Computed values

compound	space group	case	functional	remark	result
ordered HgTe0.5Se0.5	P3m1	(1+1) SL	PET-OMAD-S+D3(BJ) (machine-learned potential)	-	cell volume per atom 30.6 Å³/atom
NbMoN2	P-3m1	-	PBEsol	-	cell volume per atom 10.3 Å³/atom
titanium diselenide	I-42d	-	LAK	doubtful: it includes the strain energy of another functional's geometry	heat of formation -0.97 eV per atom
Cs2CdPbBr3Cl3	R3m	1 + 1 superlattice	PBE	doubtful	CBM effective mass 0.29 mₑ
MgZnSi2S6	P1	1 + 1 superlattice	PBEsol	doubtful	CBM effective mass 0.59 mₑ
Cd3STeSe	Pmm2	(2+2) SL	Stillinger-Weber (force field)	-	cell volume per atom 28.6 Å³/atom
MnS2	-	sheet, two layers, turned 180°, S over S	HSEsol	-	highest spin magnetic moment among all atomic sites 3.178 μ_B
MoSeTe	-	2D slab, 2L, θ = 180°, Te atop Mo	PBE+D3(BJ)	doubtful	E_vac − E_CBM 4.70 eV